Computed values

With PBEsol, we obtain for selenium substituting for arsenic in cubic boron arsenide (charge +1) a d_Se–B (4 nearest B) of 2.10 Å and a Se–B stretching force constant for the 4 nearest B neighbors of 5.2 eV/Å².